DFT results

| Formula | Space group | System | Functional | Remark | Result |
|---|---|---|---|---|---|
| tetragonal perovskite PbTiO3 | - | point defect Mo_Ti | HSE06 | less sure for a partly filled d or f shell; the host's gap is unsure | ε(+2/+1) − Ev 1.54 eV; Ec − ε(+2/+1) 1.60 eV; ε(+1/0) − Ev 2.39 eV; Ec − ε(+1/0) 0.76 eV |
| HfO2 | Pca21 | interstitial O, charge -1, spin 1/2, about C1 symmetry, nucleus: O with 1 O at 2.00 Å and 3 Hf at 2.06 to 2.32 Å, part of the defect, 2.0 Å from the atom with the most spin | r2SCAN on HSE06 geometries | this charge is never the stable one; the electron may be partly the host's own | nuclear quadrupole coupling constant of ¹⁷O -6.11 MHz; Voronoi atomic spin population ρ 0.367 electrons |
| (101)-oriented α-cristobalite SiO2 with a single-silanol surface concentration of 4.9 × 10¹⁴ cm⁻² | - | C atom (in a molecule with no bond to the surface; bonded to 3 H and Si; one of 6 alike) of intact adsorbed SiMe3(NHSiMe3), surface coverage 0.61 nm⁻² | HSE06 ΔSCF on r2SCAN+rVV10 geometries | not checked against measurements | core-level C 1s binding-energy shift (relative to C bonded to 3 H and Si in gaseous SiMe3(NHSiMe3)) -0.18 eV |
| gaseous IrMeCl⁺ | - | triplet, cation of: chloro(methyl)iridium | ωB97M-V//ωB97X-D3(BJ) | the singlet is spin-contaminated, so the true gap is probably about twice this | E(singlet) − E(triplet) 0.28 eV |
| amorphous InGaZnO4 quenched at 270 K/ps | - | Zn atom (bonded to 4 O at 1.88 to 2.09 Å), pristine, quenched model 8 | LAK on r2SCAN geometries | such values missed their lab check; a learned potential made the glass | ⁶⁷Zn NQCC (C_Q) -26.6 MHz |
| gas-phase reaction W(OMe)5 → W(OMe)4 + OMe | - | - | a collision-limit estimate on PBE0-D3(BJ) | not checked against measurements | upper-bound log10 k(p→∞) at 200 °C, with k in s⁻¹ -15.0; upper-bound log10 k(p→∞) at 300 °C, with k in s⁻¹ -9.2; upper-bound log10 k(p→∞) at 400 °C, with k in s⁻¹ -5.2 |
| Al | Fm-3m | F trapped at a vacancy, F next to 3 Al, including the vacancy's formation, F taken from HF with release of H2 | RPBE on rescaled r2SCAN geometries | not checked against measurements | dissolution energy neglecting zero-point vibrations 0.57 eV; solution energy with zero-point vibrational energy (ZPVE) evaluated at the r2SCAN level 0.51 eV |
| B–O scission by aqueous F⁻ in borosilicate glass modeled as the B(OH)2–OSi(OH)3 cluster | - | 1 M etchant, 3 more waters treated explicitly, associative channel, distinct from the lowest-lying path found | LC-ωPBE-D3(BJ)/SMD//B3LYP-D4 | this method missed its lab check | ΔG‡ at 25 °C (maximum rise in G from the reactants or any prior minimum) 85.2 kJ/mol |
| beta-Si3N4 | - | C_N-Al_Si associate, charge state 0, at the N site with 3 Si neighbors at 1.73 Å | r2SCAN | - | Bader charge on a single N atom at 2.1 Å from the defect centre -2.31 e; Bader charge on a single N atom at 2.2 Å from the defect centre -1.90 e; Bader charge on a single N atom at 2.3 Å from the defect centre -2.32 e; mean QTAIM charge q(Si) of 2 atoms 2.4 Å from the centre of the defect 3.00 e; Bader charge on a single N atom at 2.5 Å from the defect centre -2.32 e; Bader charge on a single Si atom at 2.7 Å from the defect centre 3.05 e |
| H⁻ + MoHF4⁺ (rearranged) ion-pair channel of gas-phase MoH2F4 under electron impact | - | - | B2GP-PLYP-D3(BJ)//ωB97X-D3(BJ) | not checked against measurements; lacks the spin-orbit correction | 0 K thermochemical limit for the reaction 10.35 eV |
| wurtzite GaN | - | point defect Ge_N, charge-state-specific ground-state geometry | r2SCAN | not checked against measurements | lowest eigenvalue of the elastic dipole tensor in charge state 0 (positive for lattice expansion) 17.2 eV; intermediate eigenvalue of the elastic dipole tensor in charge state 0 (positive for lattice expansion) 23.9 eV; largest eigenvalue of the defect force-dipole tensor at charge 0 (positive when the defect expands the lattice) 25.8 eV |
| wurtzite GaN doped with 12.5% Sc on the cation sites | - | stress-free, Ga42Sc6N48 SQS supercell, one configuration, monodomain | r2SCAN+rVV10 | not checked against measurements | elastic modulus C11 328 GPa; elastic modulus C12 139 GPa; elastic modulus C13 113 GPa; elastic modulus C33 332 GPa; elastic modulus C44 87 GPa |
| GeH(SiH3)(OH)-H + H2O2 reaction (aqueous Ge-H oxidation, cluster model of SiGe) | - | extra explicit H2O: 3, etchant: 1 mol/L, mechanism: one-step oxidation | LC-ωPBE-D3(BJ)/SMD//B3LYP-D4 | this method missed its lab check; the change with temperature is unreliable; B3LYP-D4 and ωB97M-V disagree, so the saddle may be misplaced; ωB97M-V's barriers for Ge and SiGe are far above those from measured etch rates | log10 of the reaction rate per bond in 1/s from the Eyring equation at 80 °C with 1 M etchant -16.2 |
| amorphous Al2O3 on the (001) surface of SnO | - | Al atom (bonded to 4 O at 1.74 to 1.78 Å; 6.4 Å into the amorphous Al2O3 from the interface) in a stack | HSE06 ΔSCF on HSE06+D3(BJ) geometries | atoms' shifts narrowly missed their lab check; one small model of the interface; the frozen core made Al's shifts 12% off in test molecules | Al 2p BE shift (reference: mean peak position inside the amorphous Al2O3 film) -0.31 eV |
| gas-phase reaction Sb(NCO)3 → Sb(NCO)2 + NCO | - | - | a collision-limit estimate on CCSD(T)//PBE0-D3(BJ) | not checked against measurements | upper-bound log10 k(p→∞) at 200 °C, with k in s⁻¹ -18.1; upper-bound log10 k(p→∞) at 300 °C, with k in s⁻¹ -11.8; upper-bound log10 k(p→∞) at 400 °C, with k in s⁻¹ -7.3 |
| gaseous ZnO | - | name: zinc monoxide | PBE0-D3(BJ)//ωB97X-D3(BJ) | not checked against measurements | VDE of the anion 2.12 eV |
| the reaction AlH2(Me-amd)* → AlH(Me-amd)* + H* on Al/Ir-terminated IrAl(110) | - | Me-amd: N,N'-dimethylacetamidinate | harmonic transition-state theory on r2SCAN+rVV10//rev-vdW-DF2 | the same calculation in rev-vdW-DF2 missed its lab check on barriers | base-10 logarithm of the reactive sticking coefficient at 300 °C 0.0 |
| polar Pca2₁ phase of ZrO2 with 6.25 cat.% Gd and compensating vacancies on 1.56% of O sites | - | (111) film, -1% biaxial strain, one Zr30Gd2O63 SQS | HSE06 on r2SCAN+rVV10 geometries | not checked against measurements; 4f levels left out | calculated bandgap energy (counting any defect levels) 5.06 eV |
| a free-standing (100) film of 6 cation layers cut from polar orthorhombic (Pca21) ZrO2 | - | polar axis c, with 2 × (O replaced by NH) on each face per 26 Å² cell | HSE06 on r2SCAN+rVV10 geometries | not checked against measurements; sensitive to the arrangement of H; the k-mesh can miss a band edge | electron affinity (EA) based on the bulk conduction band edge, averaged over the top and bottom surfaces 1.08 eV |
| step in which adsorbed BH3 and adsorbed Cl react to give adsorbed BH2 and adsorbed HCl on Cu(111) | - | - | harmonic transition-state theory on rev-vdW-DF2 | this method missed its lab check on barriers | log10 of the forward reaction rate per site in s⁻¹ at unit coverages and 200 °C -2.6; log10 of the forward reaction rate per site in s⁻¹ at unit coverages and 300 °C 0.3; log10 of the forward reaction rate per site in s⁻¹ at unit coverages and 400 °C 2.3; log10 of the reverse rate constant in s⁻¹ at 300 °C, per site at unit coverages 11.3 |
| rutile TiO2 with 3 Te for Ti in 8 formula units | - | one quasi-random cell, stress-free, space group C2, the ideal rutile cell's axes a ≤ b, single domain at 0 K and fixed strain | r2SCAN+rVV10 with PBEsol's Born charges and ε∞ | this method missed its lab check; the cell is polar, so this may be a frozen ferroelectric's response; undoped rutile TiO2 comes out much too soft | avg. static dielectric constant κ 63.4; static dielectric tensor component εaa 52.9; static permittivity in the b direction 52.9; static permittivity parallel to the c axis 84.2 |
| a single Au adatom on bare β-Mo2N(001) | - | - | transition-state theory on RPBE with rev-vdW-DF2's prefactor | the same calculation in r2SCAN+rVV10 missed its lab check on barriers | Γ_hop per path in the easiest direction at 25 °C 4.4 s⁻¹; Γ_hop per path in the easiest direction at 100 °C 1100 s⁻¹; Γ_hop per path in the easiest direction at 250 °C 540000 s⁻¹; Γ_hop per path in the easiest direction at 400 °C 1.7e+07 s⁻¹ |
| AlN | P6_3mc | ordered alloy with In substituting for 1 of 8 Al atoms, B4 parent lattice, cell formula Al7InN8, cell symmetry P3m1, total charge 0, shear plane (10-10), shear direction [-12-10], all other stresses zero | r2SCAN | - | strain perpendicular to the slip plane at a shear strain of 21% 2.7 %; strain perpendicular to the slip plane at a shear strain of 22.3% 3.0 %; strain perpendicular to the slip plane at a shear strain of 24.5% 3.4 %; strain perpendicular to the slip plane at a shear strain of 28% 3.8 % |
| entrance-channel complex of the gas-phase Pt(CH3)2(CO) + Si2H6 → Pt(SiH3)2(CH3)2(CO) oxidative addition | - | S = 0 | ωB97X-D3(BJ) | - | entropy change from the isolated reactants at 298 K and 1 bar -168.1 J/(mol K); r(Pt–H) for the extra bond linking the two reactants 1.70 Å; Mayer bond order of the extra platinum–hydrogen bond connecting the two reactant fragments 0.40; overall charge on the first reactant's atoms by Hirshfeld (stockholder) partitioning 0.03 e |